First-principles data

| Compound | System | Method | Remark | Result |
|---|---|---|---|---|
| As2Se3 in the amorphous state | one H2 molecule, diffusion bottleneck in a single cell, its center 2.2 Å from the closest atom of the guest-free glass, closest contact d(H–Se) = 2.59 Å | r²SCAN on r²SCAN+rVV10 geometries | not checked against measurements; a learned potential made the glass; a lower path may be missing | permeation activation energy E_P (maximum along the most favorable pathway through the glass, measured from the free gas) 0.63 eV; energy barrier for diffusion along the easiest path through the glass (highest point minus lowest-energy site) 0.61 eV |
| MgAl2O4 in the amorphous state | one Ar atom, at one cell's bottleneck, in a ring of 4 Al, 1 Mg and 5 O atoms, centred 1.29 Å from the nearest atom of the undisturbed glass, closest contact Ar to Al 2.23 Å | r²SCAN+rVV10 | not checked against measurements; a learned potential made the glass; bonds of the glass change; a lower path may be missing | permeation activation energy E_P (maximum along the most favorable pathway through the glass, measured from the free gas) 5.38 eV; energy barrier for diffusion along the easiest path through the glass (highest point minus lowest-energy site) 3.59 eV; zero-point vibrational energy correction to the permeation barrier height 0.04 eV |
| LaAlO3 in the amorphous state | one Ne atom, at one cell's bottleneck, in a ring of 1 Al, 3 La and 4 O atoms, centred 1.68 Å from the nearest atom of the undisturbed glass, closest contact Ne to O 2.40 Å | r²SCAN on r²SCAN+rVV10 geometries | not checked against measurements; a learned potential made the glass; bonds of the glass change | permeation activation energy E_P (maximum along the most favorable pathway through the glass, measured from the free gas) 1.68 eV |
| GeSe in the amorphous state | one H2 molecule, diffusion bottleneck in a single cell, its center 2.11 Å from the closest atom of the guest-free glass, closest contact d(H–Se) = 2.54 Å | rev-vdW-DF2 on r²SCAN+rVV10 geometries | not checked against measurements; a learned potential made the glass | permeation activation energy E_P (maximum along the most favorable pathway through the glass, measured from the free gas) 0.74 eV; energy barrier for diffusion along the easiest path through the glass (highest point minus lowest-energy site) 0.88 eV |
| GeSe2 in the amorphous state | one H2 molecule, diffusion bottleneck in a single cell, its center 2.21 Å from the closest atom of the guest-free glass, closest contact d(H–Se) = 2.72 Å | r²SCAN+rVV10 | not checked against measurements; a learned potential made the glass | permeation activation energy E_P (maximum along the most favorable pathway through the glass, measured from the free gas) 0.33 eV; energy barrier for diffusion along the easiest path through the glass (highest point minus lowest-energy site) 0.44 eV; zero-point vibrational energy correction to the permeation barrier height 0.08 eV |